* gas-phase DEA reaction e⁻ + CuI → Cu + I⁻: CCSD(T)//ωB97X-D3(BJ) (remark: not checked against measurements) thermochemical threshold E_th(0 K) -0.15 eV
* gas-phase dissociative ionization e⁻ + LuMe2 → LuMe + CH3⁺ + 2 e⁻: CCSD(T)//ωB97X-D3(BJ) (remark: not checked against measurements) thermochemical threshold E_th(0 K) 11.77 eV
* reaction MoOCl3(g) + e⁻ → MoCl3⁺(g) + O(g) + 2e⁻: PBE0-D3(BJ)//ωB97X-D3(BJ) (remark: not checked against measurements) thermochemical threshold E_th(0 K) 14.80 eV
* the gas-phase dissociative ionization e⁻ + WCpH2 → WH2 + Cp⁺ + 2 e⁻: ωB97M-V//ωB97X-D3(BJ) (remark: not checked against measurements; a ground state's spin is unsure) thermochemical threshold E_th(0 K) 12.65 eV
* the gas-phase ion-pair formation e⁻ + Si2H5 → SiH2⁻ + SiH3⁺ + e⁻: ωB97M-V//ωB97X-D3(BJ) (remark: not checked against measurements) thermochemical threshold E_th(0 K) 9.31 eV
* gas-phase ion-pair formation e⁻ + Zn(Me-amd)2 → Zn(Me-amd)⁺ + Me-amd⁻ + e⁻, Me-amd: N,N'-dimethylacetamidinato: B2GP-PLYP-D3(BJ)//ωB97X-D3(BJ) (remark: not checked against measurements) thermochemical threshold E_th(0 K) 8.55 eV
* the gas-phase ion-pair formation e⁻ + 2-C5F8 → CF3CFCCCF3⁺ + F⁻ + e⁻, parent molecule: octafluoro-2-pentyne: ωB97M-V//ωB97X-D3(BJ) (remark: not checked against measurements) thermochemical threshold E_th(0 K) 10.37 eV
* the gas-phase ion-pair formation e⁻ + BH2(OEt) → BH2⁻ + OEt⁺ (rearranged) + e⁻: B2GP-PLYP-D3(BJ)//ωB97X-D3(BJ) (remark: not checked against measurements; a ground state's spin is unsure) thermochemical threshold E_th(0 K) 12.09 eV